Simulation summary

Task: estimate the GGA-PBEsol result for Zn substituting for Cu in CoAg2Cu [Pmm2] (1 in 8).
Answer: DOS near EF (about ±0.4 eV) 0.879 states/eV per atom, spin polarization P close to the Fermi level -64.51 %, net magnetic moment of the simulation cell (spin only) 12.75 μ_B and largest atomic spin magnetic moment 1.673 μ_B

Q: What does AM05 give for a neutral Va_W center (site 1 of 2) in TiNbW4N6 [Pmm2] (48-atom cell, from the pure elements) (remark: doubtful: it includes the strain energy of another functional's geometry)?
A: The defect formation enthalpy ΔHf is -0.96 eV.

Task: estimate the r2SCAN+rVV10 result for a Fe_Zn center in Sc4ZnN3 [P63/mmc] (25% Fe) (remark: doubtful: the run may have ended in a false, metastable or unconverged electronic or spin state).
Answer: spin polarization P close to the Fermi level -4.70 % and net magnetic moment of the simulation cell (spin only) 1.443 μ_B

Task: estimate the r2SCAN+D3(BJ)-ATM result for a (110)-oriented VMo surface [Fd-3m] (4.3 Å film).
Answer: surface energy 3.23 J/m^2

Q: What does r2SCAN+rVV10 give for a neutral N_i center in CaGa2SiN4 [I-42m] (32-atom cell, from the pure elements)?
A: The defect formation enthalpy ΔHf is 3.61 eV.

Q: What does HISS+SOC give for a sheet of BiSbSeTe2 [R-3m] (2 layers)?
A: The E_vac − E_VBM is 5.40 eV.

Q: What does HSE give for Y6RuSb2 [P-62m] (remark: doubtful: it includes the strain energy of another functional's geometry)?
A: The E_form is -0.82 eV atom⁻¹.

Q: What does GGA-PBEsol give for the (010) surface of ScBi3O6 [P21/c] (12.3 Å film) (remark: doubtful: the cell isn't fully relaxed)?
A: The surface energy is 0.50 J/m^2.

Q: What does HSE12+SOC give for a (11-20)-oriented Mg2Zn3S4Te surface [R3m] (7.9 Å film)?
A: The E_vac − E_CBM is 3.02 eV.

Task: estimate the HISS result for the (001) surface of EuHfS3 [Pnma] (12.9 Å film).
Answer: largest atomic spin magnetic moment 6.921 μ_B

Q: What does GGA-PBEsol give for a Ti_Y center (next to 6 Se) in ordered YSe0.75S0.25 [Pm-3m] (1 in 16) (remark: doubtful: the average over energy may be far from the value at the Fermi level itself, and can even change the other way)?
A: The DOS near EF (about ±0.4 eV) is 0.537 states/eV per atom.

Q: What does MACE-MPA-0 (machine-learned potential) give for SrPdPb3 [Fmm2]?
A: The average volume per atom is 30.2 A^3/atom.

Task: estimate the GGA-PBEsol result for a neutral Sc-on-Zn antisite in ScAg2Zn [P4mm] (32-atom cell).
Answer: DOS near EF (about ±0.4 eV) 0.658 states/eV per atom

Task: estimate the r2SCAN+SOC result for an I_S center (site 2 of 3) in a sheet of MoVS3Se (16.7% I) (remark: doubtful).
Answer: work function φ 5.93 eV

Q: What does GGA-PBEsol give for NbPdSi [Pnma]?
A: The E_form is -0.77 eV atom⁻¹.

Q: What does r²SCAN give for a (100)-oriented Co3Pt4Ni surface [I4/mmm] (7.5 Å film)?
A: The DOS near EF (about ±0.2 eV) is 0.903 states/eV per atom, the spin polarization P close to the Fermi level is -51.45 % and the largest atomic spin magnetic moment is 2.255 μ_B.

Task: estimate the GGA-PBEsol result for LaFe2AsN [Cmcm].
Answer: average volume per atom 14.0 A^3/atom

Q: What does HSE give for a (11-20) film of Ti2GaN (about 9 Å thick (on the ordered crystal's own axes))?
A: The DOS near EF (about ±0.2 eV) is 0.381 states/eV per atom.

Q: What does GGA-PBEsol give for Pd3Te4 [Fd-3m]?
A: The E_form is -0.32 eV atom⁻¹.

Task: estimate the BEEF-vdW result for a (101)-oriented ordered Sr0.5Ca2.5Zn2 surface [P4/mmm] (10.8 Å film) (remark: doubtful).
Answer: DOS near EF (about ±0.2 eV) 0.925 states/eV per atom

Q: What does SOGGA give for a Hf_Nb center (next to 12 Al) in Ti3Nb3Al10 [Cmmm] (1 in 6) (remark: doubtful: it includes the strain energy of another functional's geometry)?
A: The energy of substitution is -0.23 eV.

Task: estimate the GGA-PBEsol result for a (100) film of HfNb2Si2 (about 10 Å thick (on the ordered crystal's own axes), with Ti for the outermost Nb).
Answer: average nearest-neighbor distance ⟨dNN⟩ 2.542 Å, vertical distance between the top and bottom atoms 8.760 Å and distance from a substituted site to the nearest host atom in the film 2.536 Å

Q: What does r2SCAN+D3(BJ) give for a sheet of Nb2Sn3S10 [C2/m] (2 layers)?
A: The E_vac − E_VBM is 5.87 eV.

Q: What does r²SCAN give for a (100)-oriented Tl4InBr5 surface [I4/m] (5.2 Å film)?
A: The E_vac − E_VBM is 5.48 eV.